1. Ca2AlNbO6 in R-3: DFT (PBEsol) calculated density 4.46 g/cm3
2. La$_2$GeI$_2$ in P$\bar{3}$m1, no. 164: r2SCAN+D4 calculated density 5.24 g/cm3, ΔE vs. competing phases -19 meV/atom
3. RbHCl2 in Pnnm: r2SCAN+rVV10 calculated density 2.11 g/cm3, cohesive energy (E$_{coh}$) 2.91 eV atom⁻¹
4. cesium lutetium oxide (CsLuO$_2$) in Ima2, no. 46: DFT (r2SCAN) calculated density 6.21 g/cm3, ΔE vs. competing phases 23 meV/atom, cohesive energy (E$_{coh}$) 5.52 eV atom⁻¹ [experiment: CsLuO2 (phase not stated): density = 7.8 g/cm³]
5. NbSbHTe in R3m: DFT (PBE) calculated density 6.67 g/cm3, ΔE vs. competing phases 31 meV/atom, cohesive energy (E$_{coh}$) 3.83 eV atom⁻¹, total DOS at the Fermi energy 0.86 per eV per atom
6. Li2AlReO6 in R3: DFT (r2SCAN) calculated density 5.81 g/cm3, ΔE vs. competing phases 83 meV/atom, cohesive energy (E$_{coh}$) 5.44 eV atom⁻¹
7. Ag$_2$ZnTeI$_2$ in P3m1, no. 156: r2SCAN+rVV10 calculated density 5.73 g/cm3, ΔE vs. competing phases 49 meV/atom, cohesive energy (E$_{coh}$) 2.57 eV atom⁻¹
8. HfSeS in P3m1: r2SCAN+rVV10 calculated density 6.74 g/cm3, ΔE vs. competing phases 2 meV/atom, cohesive energy (E$_{coh}$) 5.83 eV atom⁻¹
9. ScMgPdAl intermetallic in F$\bar{4}$3m, no. 216: DFT (PBEsol) calculated density 5.03 g/cm3, total DOS at the Fermi energy 0.26 per eV per atom
10. Ni$_2$BeZn intermetallic in P4/mmm, no. 123: DFT (r2SCAN) calculated density 7.87 g/cm3, ΔE vs. competing phases 11 meV/atom, cohesive energy (E$_{coh}$) 3.99 eV atom⁻¹, total DOS at the Fermi energy 0.26 per eV per atom
11. 1T-TaSe$_2$ in P$\bar{3}$m1, no. 164: optB86b-vdW calculated density 8.61 g/cm3, ΔE vs. competing phases 20 meV/atom, total DOS at the Fermi energy 0.52 per eV per atom [experiment: density = 8.569 g/cm³ (1T)]
12. zinc antimonide (ZnSb$_2$) in P4$_3$2$_1$2, no. 96: r2SCAN+rVV10 calculated density 6.37 g/cm3, cohesive energy (E$_{coh}$) 2.41 eV atom⁻¹
13. Sc(SO$_4$)Cl in Pnma, no. 62: r2SCAN+rVV10 calculated density 2.69 g/cm3, ΔE vs. competing phases 2 meV/atom, cohesive energy (E$_{coh}$) 5.18 eV atom⁻¹
14. barium nitride (Ba$_2$N$_3$) in P$\bar{1}$, no. 2: r2SCAN+rVV10 calculated density 4.68 g/cm3, cohesive energy (E$_{coh}$) 4.46 eV atom⁻¹, total DOS at the Fermi energy 0.57 per eV per atom
15. 2H-SnS$_2$ in P$\bar{3}$m1, no. 164: DFT (r2SCAN) calculated density 4.14 g/cm3, cohesive energy (E$_{coh}$) 3.55 eV atom⁻¹ [experiment: density = 4.5 g/cm³ (hexagonal), cohesive energy = 3.49 eV per atom (heats of formation)]
16. Ag$_2$Ga intermetallic in P$\bar{6}$m2, no. 187: DFT (r2SCAN) calculated density 9.25 g/cm3, cohesive energy (E$_{coh}$) 2.82 eV atom⁻¹, total DOS at the Fermi energy 0.273 per eV per atom
17. delta-AlO(OH) in Pmn2$_1$, no. 31: r2SCAN+rVV10 calculated density 3.56 g/cm3, ΔE vs. competing phases 22 meV/atom, cohesive energy (E$_{coh}$) 5.47 eV atom⁻¹ [experiment: density = 3.533 g/cm³ (δ)]
18. CaGeO3 perovskite in Pnma: DFT (r2SCAN) calculated density 5.15 g/cm3, ΔE vs. competing phases 65 meV/atom, cohesive energy (E$_{coh}$) 5.37 eV atom⁻¹ [experiment: density = 5.17 g/cm³ (perovskite)]
19. LiBF$_4$ in Pnma, no. 62: DFT (r2SCAN) calculated density 2.49 g/cm3, ΔE vs. competing phases -80 meV/atom, cohesive energy (E$_{coh}$) 5.06 eV atom⁻¹ [experiment: LiBF4 (orthorhombic): density = 1.967 g/cm³]
20. potassium sulfide (K$_2$S$_3$) in Cmc2$_1$, no. 36: r2SCAN+rVV10 calculated density 2.20 g/cm3, ΔE vs. competing phases -34 meV/atom, cohesive energy (E$_{coh}$) 3.19 eV atom⁻¹ [experiment: density = 2.102 g/cm³]
21. Li$_2$IBr in P4/nmm, no. 129: r2SCAN+D4 calculated density 3.84 g/cm3, ΔE vs. competing phases 24 meV/atom
22. sodium barium aluminum fluoride (NaBaAlF$_6$) in F$\bar{4}$3m, no. 216: DFT (r2SCAN) calculated density 3.84 g/cm3, ΔE vs. competing phases 34 meV/atom, cohesive energy (E$_{coh}$) 5.14 eV atom⁻¹
23. Rb2Pd3S4 in Fmmm: DFT (r2SCAN) calculated density 4.56 g/cm3, ΔE vs. competing phases -67 meV/atom, cohesive energy (E$_{coh}$) 3.71 eV atom⁻¹
24. HgZn2 in Cmmm: DFT (r2SCAN) calculated density 10.60 g/cm3, ΔE vs. competing phases 148 meV/atom, cohesive energy (E$_{coh}$) 0.98 eV atom⁻¹, total DOS at the Fermi energy 0.30 per eV per atom